First-principles data

With PBE+rVV10L, we obtain for Fe2IrNi5 (space group I4/mmm) (at 4 GPa) a net magnetic moment of 1.18 μB per atom.